Task: estimate the r²SCAN+rVV10 result for InBaNaSb₂ [No. 119].
Answer: volume 31.6 Å³ per atom

Q: What does r²SCAN+rVV10 give for Zr2BCl2 [P-3m1]?
A: The density is 4.56 g/cm³, the energy above competing phases is -69 meV/atom, the cohesive energy is 5.84 eV/atom and the states at Fermi level is 0.22 per eV per atom.

Q: What does r2SCAN meta-GGA give for PtLiSb [No. 216]?
A: The energy of formation is -0.66 eV per atom.

Q: What does r²SCAN+rVV10 give for In2SiF6 [Fm-3m]?
A: The net moment is 0.00 μB per atom.

Q: What does HSE06 hybrid DFT give for NiPdP4 [P21/c]?
A: The calculated least direct gap is 0.47 eV.

Q: What does r2SCAN meta-GGA give for K₃RbS₂ [No. 99]?
A: The calculated band gap is 2.67 eV.

Q: What does a test of r²SCAN's magnetic order (no splitting calculated) give for Ru₃Ba₄O₁₀ [No. 64]?
A: The mean altermagnetic splitting in HSE06 is 0.000 eV.

As measured, Cr3Si (Pm-3n) has a formation enthalpy of -30 kcal/mol (298 K).
Q: What does DFT (PBE) give for A15 trichromium silicide?
A: The energy of formation is -0.34 eV per atom.

Q: What does r²SCAN+rVV10 give for CrMn₃RbO₈ [No. 10]?
A: The shear modulus is 33 GPa and the Young's modulus is 83 GPa.

Q: What does r2SCAN meta-GGA give for Co₆Mn₃Ge₂Te [No. 71]?
A: The density is 8.98 g/cm³, the energy above competing phases is 111 meV/atom, the cohesive energy is 4.17 eV/atom and the states at Fermi level is 0.22 per eV per atom.

Q: What does r2SCAN meta-GGA give for MnAs₂O₆ [No. 162]?
A: The largest atomic moment is 4.30 μB, the magnetisation is 0.00 T and the lead of parallel spins over the best other order is -7 meV per magnetic atom.

Q: What does r²SCAN+D4 give for Bi₅La₃O₈Te₄ [No. 8]?
A: The volume is 20.8 Å³ per atom.

Task: estimate the r2SCAN meta-GGA result for NiFe₃As₄ [No. 26].
Answer: net moment 0.00 μB per atom

Task: estimate the HSE06 hybrid DFT result for LaHSe [No. 194].
Answer: calculated least direct gap 2.93 eV

In the lab, LuAlO3 (perovskite, Pnma) shows a density of 8.34 g/cm³ (single crystal).
Q: What does r²SCAN+D3 give for lutetium orthoaluminate [No. 167]?
A: The density is 8.49 g/cm³ and the energy above competing phases is 55 meV/atom.

Q: What does r²SCAN+rVV10 give for Cs2VAs2 [Ibam]?
A: The volume is 35.2 Å³ per atom.

Task: estimate the G0W0@r²SCAN result for OsSi₂P₄ [No. 36] (start: r²SCAN).
Answer: least direct gap by G0W0 from r2SCAN 1.68 eV and excess of the least direct gap over the band gap by G0W0 from r2SCAN 0.09 eV

Q: What does the learned potential PET-MAD, at its own relaxed structure and not DFT's give for Cu₁₀Li₃S₉ [No. 166]?
A: The volume in a learned potential, at its own relaxed structure is 15.57 Å³ per atom, the formation energy in a learned potential, at its own relaxed structures is -0.457 eV per atom and the energy above rivals in a learned potential, at its own relaxed structures is 67 meV per atom.

Task: estimate the r²SCANh result for CuPN₂ [No. 33].
Answer: energy of formation -0.29 eV per atom

Task: estimate the r²SCAN+rVV10 result for Ta₂HfCuS₆ [No. 193].
Answer: net moment 0.11 μB per atom

Task: estimate the DFT (PBE) result for WFeN₂ [No. 194].
Answer: volume 9.8 Å³ per atom

Task: estimate the DFT (PBE) result for TiSc₃As₂ [No. 123].
Answer: net moment 0.00 μB per atom

Q: What does r2SCAN meta-GGA give for BaNi3As2 [P6/mmm]?
A: The density is 7.51 g/cm³, the energy above competing phases is 271 meV/atom, the cohesive energy is 3.99 eV/atom and the states at Fermi level is 0.81 per eV per atom.

Task: estimate the HSE06 hybrid DFT result for Cu2BeS2 [P-4m2].
Answer: net moment 0.00 μB per atom